Simulation summary

We ran HSE06 on polar o-HfO2 co-doped on the cation sublattice with Sc (3.12%) and Nb (3.12%) (cell and ions relaxed to zero stress, single Hf30ScNbO64 SQS cell, single-domain state, 1 along the long axis, 3 along P measured from the fluorite phase) (remark: not checked against measurements) and found that its elastic constant C11 is 369 GPa, its elastic constant C22 is 419 GPa, its elastic constant C33 is 412 GPa, its elastic constant C23 is 132 GPa, its elastic constant C13 is 102 GPa and its elastic constant C12 is 139 GPa. When wurtzite AlN with Ca on 16.7% of the cation sites and Si on 16.7% of the cation sites (stress-free, one quasi-random Al32Ca8Si8N48 cell, single domain) is calculated with LDA (remark: not checked against measurements), the elastic constant C11 is 308 GPa, the elastic constant C12 is 133 GPa, the elastic constant C13 is 108 GPa, the elastic constant C33 is 292 GPa and the elastic constant C44 is 89 GPa. We ran LDA on Pca2₁ Hf0.5Zr0.5O2 with 3.12% Sr on cation sites, compensated by vacancies on 1.56% of O sites (ε_biax = +1%, (111) film, one Zr16Hf15SrO63 SQS, monodomain, axes: 1 long, 3 along P (P = 0 in fluorite)) (remark: not checked against measurements) and found that its elastic constant C11 is 371 GPa, its elastic constant C22 is 377 GPa, its elastic constant C33 is 371 GPa, its elastic constant C23 is 125 GPa, its elastic constant C13 is 121 GPa and its elastic constant C12 is 149 GPa. When Zn0.67Mg0.33O (wurtzite), Sc content 4.17% of cation sites, compensating cation vacancies 2.08% of cation sites (zero pressure, one Zn29Mg16Sc2O48 SQS, single-domain state) is calculated with LDA (remark: not checked against measurements), the elastic constant C11 is 203 GPa, the elastic constant C12 is 125 GPa, the elastic constant C13 is 107 GPa, the elastic constant C33 is 165 GPa and the elastic constant C44 is 43 GPa. We ran r²SCAN+rVV10 on Mg-Zr co-doped wurtzite Al0.75Sc0.25N with 4.17% Mg and 4.17% Zr on the cation sites (zero pressure, one Al32Sc12Zr2Mg2N48 SQS, single-domain state) (remark: not checked against measurements) and found that its elastic constant C11 is 312 GPa, its elastic constant C12 is 147 GPa, its elastic constant C13 is 131 GPa, its elastic constant C33 is 224 GPa and its elastic constant C44 is 100 GPa. When wurtzite AlN with In on 8.33% of the cation sites ((0001) film at -3% biaxial strain, one quasi-random Al44In4N48 cell, single domain) is calculated with LDA (remark: not checked against measurements), the elastic constant C11 is 427 GPa, the elastic constant C12 is 184 GPa, the elastic constant C13 is 119 GPa, the elastic constant C33 is 448 GPa and the elastic constant C44 is 94 GPa. We ran r2SCAN on polar o-Hf0.5Zr0.5O2 co-doped on the cation sublattice with In (12.5%) and Ta (12.5%) (cell and ions relaxed to zero stress, single Hf12Zr12In4Ta4O64 SQS cell, single-domain state, 1 along the long axis, 3 along P measured from the fluorite phase) (remark: not checked against measurements) and found that its elastic constant C11 is 296 GPa, its elastic constant C22 is 381 GPa, its elastic constant C33 is 372 GPa, its elastic constant C23 is 124 GPa, its elastic constant C13 is 80 GPa and its elastic constant C12 is 117 GPa. When polar o-Hf0.5Zr0.5O2 co-doped on the cation sublattice with Y (6.25%) and Ta (6.25%) (ε_biax = +2%, (001) film, one Hf14Zr14Y2Ta2O64 SQS, monodomain, axes: 1 long, 3 along P (P = 0 in fluorite)) is calculated with PBEsol (remark: not checked against measurements), the elastic constant C11 is 234 GPa, the elastic constant C22 is 349 GPa, the elastic constant C33 is 335 GPa, the elastic constant C23 is 105 GPa, the elastic constant C13 is 68 GPa and the elastic constant C12 is 72 GPa. We ran r²SCAN+rVV10 on Pca2₁ Hf0.5Zr0.5O2 with 6.25% La on cation sites, compensated by vacancies on 1.56% of O sites (ε_biax = -2%, (111) film, one Hf15Zr15La2O63 SQS, monodomain, axes: 1 long, 3 along P (P = 0 in fluorite)) (remark: not checked against measurements) and found that its elastic constant C11 is 395 GPa, its elastic constant C22 is 338 GPa, its elastic constant C33 is 354 GPa, its elastic constant C23 is 105 GPa, its elastic constant C13 is 128 GPa and its elastic constant C12 is 156 GPa. When Al0.75Sc0.25N (wurtzite), Si content 6.25% of cation sites, compensating cation vacancies 2.08% of cation sites ((0001)-oriented film at 0% biaxial strain, single Al32Sc12Si3N48 special quasirandom structure, monodomain) is calculated with r²SCAN+rVV10 (remark: not checked against measurements), the elastic constant C11 is 324 GPa, the elastic constant C12 is 145 GPa, the elastic constant C13 is 119 GPa, the elastic constant C33 is 241 GPa and the elastic constant C44 is 101 GPa. We ran r2SCAN on wurtzite AlN doped with 8.33% Lu on the cation sites ((0001)-oriented film at +2% biaxial strain, single Al44Lu4N48 special quasirandom structure, monodomain) (remark: not checked against measurements) and found that its elastic constant C11 is 335 GPa, its elastic constant C12 is 114 GPa, its elastic constant C13 is 110 GPa, its elastic constant C33 is 281 GPa and its elastic constant C44 is 121 GPa. When w-AlN with 8.33% La on the cation sublattice, ordered as complete columns parallel to c (Al44La4N48 supercell, zero stress, monodomain) is calculated with PBEsol (remark: not checked against measurements), the elastic constant C11 is 320 GPa, the elastic constant C12 is 134 GPa, the elastic constant C13 is 97 GPa, the elastic constant C33 is 361 GPa and the elastic constant C44 is 89 GPa. When polar orthorhombic (Pca21) Hf0.5Zr0.5O2 with Si on 6.25% of the cation sites and uncompensated vacancies on 3.12% of the O sites (stress-free, one quasi-random Hf15Zr15Si2O62 cell, single domain, axis 1 the long one and 3 along the polarization as counted from fluorite) is calculated with PBEsol (remark: not checked against measurements; the polar phase is strongly distorted), the elastic constant C11 is 300 GPa, the elastic constant C22 is 360 GPa, the elastic constant C33 is 366 GPa, the elastic constant C23 is 125 GPa, the elastic constant C13 is 99 GPa and the elastic constant C12 is 122 GPa. We ran PBEsol on polar orthorhombic (Pca21) ZrO2 with Ti on 12.5% of the cation sites (ε_biax = +2%, (111) film, one Zr28Ti4O64 SQS, monodomain, axes: 1 long, 3 along P (P = 0 in fluorite)) (remark: not checked against measurements) and found that its elastic constant C11 is 199 GPa, its elastic constant C22 is 327 GPa, its elastic constant C33 is 332 GPa, its elastic constant C23 is 97 GPa, its elastic constant C13 is 41 GPa and its elastic constant C12 is 64 GPa. When wurtzite Al0.67Sc0.33N doped with 4.17% Lu on the cation sites (zero pressure, one Al30Sc16Lu2N48 SQS, single-domain state) is calculated with PBEsol (remark: not checked against measurements), the elastic constant C11 is 286 GPa, the elastic constant C12 is 150 GPa, the elastic constant C13 is 133 GPa, the elastic constant C33 is 170 GPa and the elastic constant C44 is 98 GPa. We ran HSE06 on polar o-ZrO2 co-doped on the cation sublattice with Y (12.5%) and Nb (12.5%) (cell and ions relaxed to zero stress, single Zr24Y4Nb4O64 SQS cell, single-domain state, 1 along the long axis, 3 along P measured from the fluorite phase) (remark: not checked against measurements) and found that its elastic constant C11 is 240 GPa, its elastic constant C22 is 358 GPa, its elastic constant C33 is 357 GPa, its elastic constant C23 is 108 GPa, its elastic constant C13 is 55 GPa and its elastic constant C12 is 80 GPa. We ran r2SCAN on Pca2₁ Hf0.75Zr0.25O2 with 6.25% Sr on cation sites, compensated by vacancies on 3.12% of O sites (cell and ions relaxed to zero stress, single Hf23Zr7Sr2O62 SQS cell, single-domain state, 1 along the long axis, 3 along P measured from the fluorite phase) (remark: not checked against measurements) and found that its elastic constant C11 is 344 GPa, its elastic constant C22 is 354 GPa, its elastic constant C33 is 360 GPa, its elastic constant C23 is 116 GPa, its elastic constant C13 is 106 GPa and its elastic constant C12 is 132 GPa. When wurtzite GaN with B on 20.8% of the cation sites (stress-free, one quasi-random Ga38B10N48 cell, single domain) is calculated with PBEsol (remark: not checked against measurements), the elastic constant C11 is 400 GPa, the elastic constant C12 is 138 GPa, the elastic constant C13 is 94 GPa, the elastic constant C33 is 382 GPa and the elastic constant C44 is 103 GPa. When ZnO in the B4 (wurtzite) structure ((0001) film, +2% biaxial strain, single-domain) is calculated with r²SCAN+rVV10 (remark: not checked against measurements), the elastic constant C11 is 206 GPa, the elastic constant C12 is 124 GPa, the elastic constant C13 is 110 GPa, the elastic constant C33 is 181 GPa and the elastic constant C44 is 41 GPa. We ran r²SCAN+rVV10 on polar orthorhombic (Pca21) HfO2 with Ce on 6.25% of the cation sites ((111) film at -1% biaxial strain, one quasi-random Hf30Ce2O64 cell, single domain, axis 1 the long one and 3 along the polarization as counted from fluorite) (remark: not checked against measurements) and found that its elastic constant C11 is 419 GPa, its elastic constant C22 is 417 GPa, its elastic constant C33 is 402 GPa, its elastic constant C23 is 143 GPa, its elastic constant C13 is 133 GPa and its elastic constant C12 is 171 GPa. We ran r2SCAN on wurtzite ZnO doped with 50% Mg on the cation sites ((0001)-oriented film at 0% biaxial strain, single Zn24Mg24O48 special quasirandom structure, monodomain) (remark: not checked against measurements) and found that its elastic constant C11 is 206 GPa, its elastic constant C12 is 115 GPa, its elastic constant C13 is 103 GPa, its elastic constant C33 is 183 GPa and its elastic constant C44 is 47 GPa. We ran r2SCAN on Pca2₁ ZrO2 with 12.5% Cr on cation sites, compensated by vacancies on 3.12% of O sites (cell and ions relaxed to zero stress, single Zr28Cr4O62 SQS cell, single-domain state, 1 along the long axis, 3 along P measured from the fluorite phase) (remark: not checked against measurements) and found that its elastic constant C11 is 327 GPa, its elastic constant C22 is 362 GPa, its elastic constant C33 is 371 GPa, its elastic constant C23 is 131 GPa, its elastic constant C13 is 106 GPa and its elastic constant C12 is 135 GPa. When wurtzite AlN with Er on 8.33% of the cation sites (stress-free, one quasi-random Al44Er4N48 cell, single domain) is calculated with PBEsol (remark: not checked against measurements), the elastic constant C11 is 337 GPa, the elastic constant C12 is 137 GPa, the elastic constant C13 is 115 GPa, the elastic constant C33 is 303 GPa and the elastic constant C44 is 101 GPa. We ran PBEsol on wurtzite Al0.67Sc0.33N with Ca on 4.17% of the cation sites and O on 4.17% of the anion sites (zero pressure, one Al30Sc16Ca2N46O2 SQS, single-domain state) (remark: not checked against measurements) and found that its elastic constant C11 is 281 GPa, its elastic constant C12 is 152 GPa, its elastic constant C13 is 129 GPa, its elastic constant C33 is 160 GPa and its elastic constant C44 is 99 GPa. We ran LDA on polar orthorhombic (Pca21) Hf0.5Zr0.5O2 with Ba on 6.25% of the cation sites and Ta on 12.5% of the cation sites (stress-free, one quasi-random Hf13Zr13Ta4Ba2O64 cell, single domain, axis 1 the long one and 3 along the polarization as counted from fluorite) (remark: not checked against measurements) and found that its elastic constant C11 is 361 GPa, its elastic constant C22 is 353 GPa, its elastic constant C33 is 339 GPa, its elastic constant C23 is 126 GPa, its elastic constant C13 is 118 GPa and its elastic constant C12 is 152 GPa. When aluminum- and titanium-doped Pca2_1 ZrO2 with the two dopants on 12.5% and 6.25% of the cation sites respectively and 3.12% of the O sites vacant for charge compensation (cell and ions relaxed to zero stress, single Zr26Al4Ti2O62 SQS cell, single-domain state, 1 along the long axis, 3 along P measured from the fluorite phase) is calculated with HSE06 (remark: not checked against measurements; the polar phase is strongly distorted), the elastic constant C11 is 188 GPa, the elastic constant C22 is 313 GPa, the elastic constant C33 is 282 GPa, the elastic constant C23 is 91 GPa, the elastic constant C13 is 10 GPa and the elastic constant C12 is 72 GPa. When wurtzite ZnO doped with 33.3% Be on the cation sites (zero pressure, one Zn32Be16O48 SQS, single-domain state) is calculated with r2SCAN (remark: not checked against measurements), the elastic constant C11 is 249 GPa, the elastic constant C12 is 126 GPa, the elastic constant C13 is 112 GPa, the elastic constant C33 is 249 GPa and the elastic constant C44 is 57 GPa. When wurtzite AlN with Mg on 16.7% of the cation sites and Hf on 16.7% of the cation sites ((0001) film at -1% biaxial strain, one quasi-random Al32Mg8Hf8N48 cell, single domain) is calculated with LDA (remark: not checked against measurements), the elastic constant C11 is 315 GPa, the elastic constant C12 is 151 GPa, the elastic constant C13 is 128 GPa, the elastic constant C33 is 244 GPa and the elastic constant C44 is 89 GPa. We ran r2SCAN on Na-Al co-doped wurtzite ZnO with 8.33% Na and 8.33% Al on the cation sites (zero pressure, one Zn40Na4Al4O48 SQS, single-domain state) (remark: not checked against measurements) and found that its elastic constant C11 is 191 GPa, its elastic constant C12 is 113 GPa, its elastic constant C13 is 100 GPa, its elastic constant C33 is 187 GPa and its elastic constant C44 is 37 GPa. We ran PBEsol on wurtzite AlN with C on 4.17% of the anion sites and O on 4.17% of the anion sites (stress-free, Al48C2N44O2 cell, single domain) (remark: not checked against measurements) and found that its elastic constant C11 is 368 GPa, its elastic constant C12 is 134 GPa, its elastic constant C13 is 107 GPa, its elastic constant C33 is 335 GPa and its elastic constant C44 is 108 GPa. We ran PBEsol on polar orthorhombic (Pca21) Hf0.5Zr0.5O2 with Sc on 12.5% of the cation sites and compensating vacancies on 3.12% of the O sites ((111) film at -2% biaxial strain, one quasi-random Hf14Zr14Sc4O62 cell, single domain, axis 1 the long one and 3 along the polarization as counted from fluorite) (remark: not checked against measurements; the polar phase is strongly distorted) and found that its elastic constant C11 is 349 GPa, its elastic constant C22 is 407 GPa, its elastic constant C33 is 424 GPa, its elastic constant C23 is 146 GPa, its elastic constant C13 is 126 GPa and its elastic constant C12 is 159 GPa. We ran r²SCAN+rVV10 on wurtzite Al0.75Sc0.25N doped with 12.5% La on the cation sites (zero pressure, one Al30Sc12La6N48 SQS, single-domain state) (remark: not checked against measurements) and found that its elastic constant C11 is 240 GPa, its elastic constant C12 is 133 GPa, its elastic constant C13 is 116 GPa, its elastic constant C33 is 219 GPa and its elastic constant C44 is 76 GPa.